Within PBEsol on r2SCAN geometries, Co impurity in HfN (Fm-3m, cubic) (chemical-potential range limited by precipitation of the pure elements or by vacancies forming spontaneously, without other compounds as competing phases) (remark: the same calculation in r2SCAN missed its lab check) is found to have an equilibrium E_a for Hf-vacancy-assisted diffusion from the ground-state site, Hf-rich of 6.50 eV, an equilibrium activation energy for diffusion by the N vacancy mechanism, relative to its most stable site (Hf-rich limit) of 2.84 eV, an equilibrium activation energy for diffusion by the Hf vacancy mechanism, relative to its most stable site (N-rich limit) of 3.01 eV and an equilibrium E_a for N-vacancy-assisted diffusion from the ground-state site, N-rich of 6.95 eV.